Calculated properties

We ran r²SCAN on In<sub>3</sub>Co (Pnma) and found that its average Bader charge of Co is -0.48 e and its average Bader charge of In is 0.16 e. When Fe<sub>2</sub>NbB<sub>2</sub> (I4/mmm) is calculated with r²SCAN, the occupation n_4d per Nb atom is 4.1, the occupied Nb 4d band center relative to the Fermi level is -3.50 eV, the occupation n_3d per Fe atom is 6.7, the occupied Fe 3d band center relative to the Fermi level is -3.17 eV, the occupation n_2p per B atom is 2.7 and the occupied B 2p band center relative to the Fermi level is -4.49 eV.